Within r²SCAN+SOC, Zr5WC3 (P3m1) is found to have a ΔH_f of -0.58 eV atom⁻¹.